Q: What does DFT (r2SCAN) give for Mg6 N2 P1 Sb1 in P4/mmm, tetragonal?
A: The energy above competing phases is 15 meV/atom.

Q: What does DFT (r2SCAN) give for Be1 Pd1 S2 in P4̄m2, tetragonal?
A: The energy above competing phases is 16 meV/atom and the cohesive energy is 4.28 eV/atom.

Task: estimate the r2SCAN+rVV10 result for Ba1 S2 Zn1 in Cmc2₁, orthorhombic.
Answer: energy above competing phases 27 meV/atom

Q: What does r2SCAN+rVV10 give for Cd3Si6P8 in P4332?
A: The energy above competing phases is 28 meV/atom.

Q: What does DFT (r2SCAN) give for calcium iodate in P2₁, monoclinic?
A: The energy above competing phases is 17 meV/atom.

Task: estimate the optB86b-vdW result for Bi2BrCl in Cm.
Answer: energy above competing phases 32 meV/atom

Task: estimate the r2SCAN+rVV10 result for Bi1 Ge1 Nb1 O6 in P312, trigonal.
Answer: energy above competing phases 68 meV/atom

Q: What does DFT (r2SCAN) give for Ru2VGa in Cmcm?
A: The energy above competing phases is 28 meV/atom and the states at Fermi level is 0.13 per eV per atom.

Q: What does r2SCAN+rVV10 give for Br5 Cs3 H1 K1 in P6₃/m, hexagonal?
A: The energy above competing phases is -5 meV/atom.

Task: estimate the DFT (r2SCAN) result for sodium metavanadate in Cc, monoclinic.
Answer: energy above competing phases 60 meV/atom

Task: estimate the r2SCAN+D4 result for Cl4 Ga1 Sc1 in P2/c, monoclinic.
Answer: energy above competing phases 80 meV/atom

Q: What does r2SCAN+rVV10 give for VO(PO4) in P4/n?
A: The energy above competing phases is 21 meV/atom.